P4/nmm BaHBr(001) on F-43m CdTe(100) by r²SCAN+rVV10 => work of separation 0.47 J/m², shortest distance across 3.09 Å, interface dipole -0.19 eV
tetragonal tantalum arsenide (101)/body-centered cubic molybdenum(110) by r²SCAN+rVV10 => work of separation 4.42 J/m², shortest distance across 2.50 Å, contact potential 0.00 eV
tetragonal BST50(100) [perovskite (110)]/cubic zinc sulfide (110) by r²SCAN+rVV10 => work of separation 0.58 J/m², shortest distance across 1.99 Å, interface dipole -1.23 eV
P4/nmm Bi2OS2(001) on R-3m MgAl2Se4(0001) by r²SCAN+rVV10 => work of separation 0.25 J/m², shortest distance across 3.69 Å, interface dipole 0.13 eV
cubic cadmium sulfide (100)/orthorhombic PtGeSe(010) by r²SCAN+rVV10 => work of separation 0.69 J/m², shortest distance across 2.83 Å, interface dipole -0.51 eV
cubic zirconium nitride (100)/orthorhombic SrSi6N8(100) by r²SCAN+rVV10 (remark: this method failed a lab check: work of separation) => work of separation 2.49 J/m²
P6/mmm LaCu2(10-11) on P21/c Ca3WO6(10-1) by r²SCAN+rVV10 (remark: this method failed a lab check: work of separation) => work of separation 1.35 J/m²
orthorhombic tin monosulfide (100)/monoclinic Ba3As14(010) by r²SCAN+rVV10 => work of separation 0.26 J/m², shortest distance across 3.05 Å, interface dipole -0.05 eV
F-43m BN(100) on R-3 BaSnF6(10-10) by r²SCAN+rVV10 => work of separation 1.34 J/m², shortest distance across 1.36 Å, interface dipole 0.00 eV
rhombohedral calcium carbonate (10-11)/γ-Li3PO4(100) by r²SCAN+rVV10 => work of separation 0.63 J/m², shortest distance across 1.96 Å, interface dipole 0.07 eV
tetragonal rubidium tetrafluoroaluminate (001)/cubic antiperovskite Na3OCl(100) by r²SCAN+rVV10 => work of separation 0.26 J/m², shortest distance across 2.26 Å, interface dipole -3.07 eV
P63/mmc Ti3Al(0001) on Fm-3m Th(110) by r²SCAN+rVV10 => work of separation 2.78 J/m², shortest distance across 2.64 Å, contact potential 1.18 eV
potassium(110) on an α-MoB-type molybdenum monoboride (112) substrate by r²SCAN+rVV10 => work of separation 1.22 J/m², work of adhesion (at most twice the metal's surface energy) 0.26 J/m², contact angle 0 degrees, spacing 2.52 Å
tetragonal Ir3Si(001)/C49 zirconium disilicide (010) by r²SCAN+rVV10 => work of separation 6.06 J/m², shortest distance across 2.45 Å, contact potential 1.11 eV
NaCl-type gadolinium antimonide (100)/cubic lead telluride (100) by r²SCAN+rVV10 (remark: this method failed a lab check: work of separation) => work of separation 1.10 J/m²
B3 beryllium telluride (110)/tetragonal AlInAs2(100) [zincblende (110)], coincidence cell 3 by r²SCAN+rVV10 => work of separation 0.58 J/m², shortest distance across 2.23 Å, interface dipole -0.17 eV
cubic carbon(100)/hafnium oxide (001) [Pbca] by r²SCAN+rVV10 => work of separation 2.52 J/m², shortest distance across 1.41 Å, interface dipole 1.07 eV
cubic silver molybdate (110)/cubic cadmium telluride (110) by r²SCAN+rVV10 => work of separation 0.60 J/m², shortest distance across 2.20 Å, interface dipole 0.51 eV
tetragonal Zr3Te(100)/fcc cobalt(100) by r²SCAN+rVV10 => work of separation 3.05 J/m², shortest distance across 2.40 Å, contact potential -1.20 eV
orthorhombic platinum silicide (101)/cubic niobium-tin(110) by r²SCAN+rVV10 => work of separation 4.27 J/m², shortest distance across 2.55 Å, contact potential 1.36 eV
cubic lanthanum hexaboride (111)/cubic holmium monotelluride (100) by r²SCAN+rVV10 => work of separation 1.14 J/m², shortest distance across 2.43 Å, contact potential 0.49 eV
delafossite PtCoO2(0001)/C49 zirconium disilicide (021) by r²SCAN+rVV10 => work of separation 5.83 J/m², shortest distance across 2.19 Å, contact potential 0.44 eV
orthorhombic yttrium fluoride (010)/tetragonal InGaSb2(100) [zincblende (110)] by r²SCAN+rVV10 => work of separation 0.35 J/m², shortest distance across 2.53 Å, interface dipole -0.12 eV
P-3m1 BaMg2Sb2(0001) on F-43m InAs(110) by r²SCAN+rVV10 => work of separation 0.70 J/m², shortest distance across 2.55 Å, interface dipole -0.70 eV